Calculations on a complex of a Ti substitutional on Si and a Si antisite on the N site in beta-Si$_3$N$_4$ (space group P6$_3$/m, no. 176) (charge +3, spin 1, on the N site with 3 Si at a mean 1.74 Å, about Cs symmetry, nucleus: Si with 4 N at 1.67 to 1.88 Å and 1 Si at 2.50 Å, 2.95 Å from the atom with the most spin) with HSE06 (remark: the isotropic part lacks core polarization) yield a ²⁹Si isotropic hyperfine coupling constant of -3.76 MHz and an axial spin-dipolar term b of the ²⁹Si A-tensor (A∥ = a$_{iso}$ + 2b) of -0.42 MHz.
With DD-PBE0 on HSE06 geometries, we obtain for a complex of a lattice vacancy and substitutional Bi in diamond cubic Si (charge 0, spin 1/2, about Cs symmetry, nucleus: Si with 3 Si at 2.34 to 2.35 Å and 1 Bi at 2.71 Å, 4.57 Å from the atom with the most spin) (remark: the ground state is unsure; may be spin-contaminated; rough, as it's sensitive to the k-mesh; the isotropic part lacks core polarization) a ²⁹Si isotropic hyperfine coupling constant of 25.6 MHz and an axial spin-dipolar term b of the ²⁹Si A-tensor (A∥ = a$_{iso}$ + 2b) of 8.02 MHz.
Calculations on a complex of a Na interstitial and a N substitutional on O in α-quartz SiO$_2$ (space group P3$_2$21, no. 154) (charge +1, spin 1/2, about C1 symmetry, nucleus: Si with 3 O at 1.59 to 1.63 Å and 1 N at 1.72 Å, 1.72 Å from the atom with the most spin) with PBEsol on HSE06 geometries (remark: the isotropic part lacks core polarization) yield a ²⁹Si isotropic hyperfine coupling constant of 33.3 MHz and an axial spin-dipolar term b of the ²⁹Si A-tensor (A∥ = a$_{iso}$ + 2b) of 0.60 MHz.
With DD-PBE0 on HSE06 geometries, we obtain for a Co substitutional on Si in Si$_2$N$_2$O (space group Cmc2$_1$, no. 36) (charge -1, spin 2, about C1 symmetry, nucleus: Si with 1 O at 1.63 Å and 3 N at 1.68 to 1.74 Å, 3.06 Å from the atom with the most spin) (remark: the isotropic part lacks core polarization) a ²⁹Si isotropic hyperfine coupling constant of -1.98 MHz and an axial spin-dipolar term b of the ²⁹Si A-tensor (A∥ = a$_{iso}$ + 2b) of -0.57 MHz.
With PBEsol on HSE06 geometries, we obtain for a complex of an Y substitutional on Hf and a Si antisite on the Hf site in HfSiO$_4$ (space group I4$_1$/amd, no. 141) (charge 0, spin 1/2, about Cs symmetry, nucleus: Si with 4 O at 1.59 to 1.70 Å, 1.7 Å from the atom with the most spin) (remark: a lower, rearranged state exists; the isotropic part lacks core polarization) a ²⁹Si isotropic hyperfine coupling constant of 23.9 MHz and an axial spin-dipolar term b of the ²⁹Si A-tensor (A∥ = a$_{iso}$ + 2b) of -0.68 MHz.
Calculations on a Mo substitutional on Si in zinc-blende SiC (3C polytype, charge +1, spin 1/2, about D2d symmetry, nucleus: Si with 4 C at 1.87 to 1.90 Å, 3.13 Å from the atom with the most spin, mean of 8 alike) with PBEsol on HSE06 geometries (remark: the isotropic part lacks core polarization) yield a ²⁹Si isotropic hyperfine coupling constant of -42.0 MHz and an axial spin-dipolar term b of the ²⁹Si A-tensor (A∥ = a$_{iso}$ + 2b) of -2.83 MHz.
With r2SCAN on HSE06 geometries, we obtain for Co on Si's site in zinc-blende SiGe (space group F-43m) (an ordered alloy, charge 0, spin 1/2, about C3v symmetry, nucleus: Si with 4 Ge at 2.39 to 2.41 Å, 3.97 Å from the atom with the most spin, mean of 3 alike) (remark: may be spin-contaminated; the isotropic part lacks core polarization) a ²⁹Si isotropic hyperfine coupling constant of -21.2 MHz and an axial spin-dipolar term b of the ²⁹Si A-tensor (A∥ = a$_{iso}$ + 2b) of -3.16 MHz.
With HSE06, we obtain for Si on B's site next to a vacancy of B in h-BN (space group P63/mmc) (at the measured lattice, charge -1, spin 1/2, about C1 symmetry, nucleus: Si with 4 N at 1.64 to 1.92 Å, part of the defect, 4.01 Å from the atom with the most spin) (remark: the isotropic part lacks core polarization) a ²⁹Si isotropic hyperfine coupling constant of 0.52 MHz and an axial spin-dipolar term b of the ²⁹Si A-tensor (A∥ = a$_{iso}$ + 2b) of 0.31 MHz.